Calculated properties

compound; symmetry; system; method; remark; result
Sn2PtFe9; Cmmm, No. 65; +2.4% uniaxial deformation along [100]; DFT-PBEsol; -; "longest Pt bond length in the first coordination shell 2.693 angstrom; mean strain normal to the load axis -0.769 %"
Ir2PtNiSi4; Pm; +1.2% biaxial strain in the (100) plane; DFT-PBEsol; -; "longest Pt bond length in the first coordination shell 3.012 angstrom; relative change in the (100) interplanar spacing -0.737 %"
PtTi2ZrSi4; Pm, No. 6; biaxial ε∥ = -0.5%, (001) plane; DFT-PBEsol; -; "longest Pt bond length in the first coordination shell 2.892 angstrom; relative change in the (001) interplanar spacing 1.037 %"
NiPtGeSi; P21/m, No. 11; -1.5% uniaxial deformation along [010]; DFT (r2SCAN); -; "longest Pt bond length in the first coordination shell 2.904 angstrom; mean strain normal to the load axis 0.535 %"
LiPt4Au2Cd; Pmmm; +2.4% biaxial strain in the (001) plane; DFT (LDA); -; "longest Pt bond length in the first coordination shell 2.905 angstrom; relative change in the (001) interplanar spacing -3.438 %"
NiPtCo2Si4; Pm, No. 6; biaxial ε∥ = -1%, (001) plane; DFT-PBEsol; -; "longest Pt bond length in the first coordination shell 2.820 angstrom; relative change in the (001) interplanar spacing 0.929 %"
Ni3Pt5Ge2Si6; Pm, No. 6; -1.2% uniaxial deformation along [100]; DFT-PBE; -; "longest Pt bond length in the first coordination shell 2.954 angstrom; mean strain normal to the load axis 0.433 %"
Pt3Cs2S2Se2; Fmm2, No. 42; +3% uniaxial deformation along [100]; DFT-PBEsol; -; "longest Pt bond length in the first coordination shell 2.466 angstrom; mean strain normal to the load axis -1.041 %"
PtIrO4; Pmmm, No. 47; biaxial ε∥ = -1.5%, (001) plane; DFT-PBE; -; "longest Pt bond length in the first coordination shell 2.018 angstrom; relative change in the (001) interplanar spacing 0.873 %"
NiPt2Co; Cmmm, No. 65; biaxial ε∥ = +0.75%, (100) plane; DFT-PBEsol; not the ground state; "longest Pt bond length in the first coordination shell 2.704 angstrom; relative change in the (100) interplanar spacing -0.563 %"
PtVS4; P2/m, No. 10; under 2 GPa; PBE+D3(BJ); -; "longest Pt bond length in the first coordination shell 2.404 angstrom; volume strain εV -3.588 %"
RuPtNi2Ge4; Pm; +1.5% biaxial strain in the (010) plane; DFT (LDA); -; "longest Pt bond length in the first coordination shell 2.955 angstrom; relative change in the (010) interplanar spacing -2.133 %"
Pt2GeSi; Pm, No. 6; under 2 GPa; DFT-PBEsol; -; "longest Pt bond length in the first coordination shell 3.043 angstrom; volume strain εV -1.089 %"
Pd2PtCo3O6; C2/m; at 2.5 GPa; DFT-PBE; -; "longest Pt bond length in the first coordination shell 1.997 angstrom; volume strain εV -1.185 %"
NiPt2ZrGe4; Pm, No. 6; -1% uniaxial deformation along [010]; DFT-PBEsol; -; "longest Pt bond length in the first coordination shell 3.070 angstrom; mean strain normal to the load axis 0.373 %"
orthorhombic PtSi; Pnma; -3.6% biaxial strain in the (001) plane; DFT (r2SCAN); -; "longest Pt bond length in the first coordination shell 2.942 angstrom; relative change in the (001) interplanar spacing 3.689 %"